Computed values

We ran GFN1-xTB (tight binding) on PtCo3Si4 in Pm and found that its bulk modulus is 166 GPa. When TiZrPb2O6 in P4/mmm is calculated with rSCAN (remark: doubtful), the mean electron effective mass is 0.81 electron masses. We ran PBE on AlGaSnO5 in P2/m and found that its mean distance from the Al site to its 6 nearest neighbours is 1.974 Å. We ran PBEsol on CoFeAs2 in Pmn2_1 (under biaxial strain of +2.4% in the (001) plane) and found that its volume is 13.2 Å³ per atom.